DFT results

orthorhombic LiRuO3(1 0 0) surface (Pnma), t_film = 10.3 Å
functional: DFT-LDA
density of electronic states g(E) within roughly 0.2 eV on either side of the Fermi level: 0.625 states/eV per atom